[r2SCAN+rVV10] cubic PtP2(110) grown on orthorhombic PtO2(100): work of separation = 3.03 J m-2, shortest interatomic distance across the interface = 1.60 angstrom, interfacial dipole = -2.20 eV
[r2SCAN+rVV10] cubic Al(110) grown on orthorhombic YScO3(001) (remark: this method failed a lab check: work of separation): work of separation = 1.82 J m-2